At the one-shot HSE06 on r2SCAN+rVV10 orbitals and geometries level, a freestanding Hf0.5Zr0.5O2 membrane with (101) faces and 8 cation layers, derived from the polar oIII polymorph (Pca2_1) (P along c, Hf and Zr ordered on alternate planes, adsorption of 1 × (F⁻ on the positive side, H⁺ on the negative side) per 37 Å²) (remark: not checked against measurements; sensitive to the arrangement of H; the k-mesh can miss a band edge) shows an ionisation energy of the positively polarised face of 7.66 eV, an E_vac − E_VBM at the negative polar surface of 6.82 eV, an Eea (positively polarised face) of 2.17 eV, an EA (negative polar face) of 1.32 eV and a calculated energy band gap (counting any surface states) of 5.49 eV.